DFT results

Within DFT-PBE, the (11-20) surface plane of PbSiGe2 (R3m) (film thickness 6.3 Å) is found to have a D(E) averaged from about 0.2 eV below to about 0.2 eV above EF of 0.283 states/eV per atom. The (100) surface of C11b Cr2Al (I4/mmm) (7.3 Å film) was studied in DFT (LDA) (remark: doubtful), where its D(E) averaged from about 0.2 eV below to about 0.2 eV above EF equals 1.174 states/eV per atom. Within revPBE, the (10-10) surface plane of NiCu2Al3 (P-3m1) (film thickness 10.7 Å) is found to have a D(E) averaged from about 0.2 eV below to about 0.2 eV above EF of 0.296 states/eV per atom. Within r²SCAN+D3(BJ), the (110) surface plane of beta-LiAl (Fd-3m) (film thickness 4.5 Å) (remark: doubtful) is found to have a D(E) averaged from about 0.2 eV below to about 0.2 eV above EF of 0.308 states/eV per atom.